amorphous oxide with a metal composition of In:Ga:Zn = 2:1:3, O atom (bonded to 1 In and 2 Ga; 2.95 Å from the defect) at an O vacancy (charge 0; the missing O was bonded to 1 In and 3 Zn; nearest metals In at 1.4 Å, Zn at 1.9 Å, Zn at 2.0 Å, Zn at 2.2 Å and Zn at 3.2 Å) by HSE06 on r²SCAN geometries (remark: such values missed their lab check; a learned potential made the glass) → ¹⁷O C_Q 4.58 MHz
β-Si3N4(0001) with 6.0 F and 6.0 NH per nm², Al atom (bonded to O and 2 C, and to F of the surface) of intact adsorbed AlMe2(OiPr), coverage 0.67 per nm² by r²SCAN ΔSCF on r²SCAN+rVV10 geometries (remark: its lab check passed, but had no case like this; its calibration, in a metal, may not carry over; at best metastable, as a reacted form is lower) → Al 2p3/2 binding energy (referenced to the vacuum level of the adsorbate-free surface, calibrated to one measured line) 78.48 eV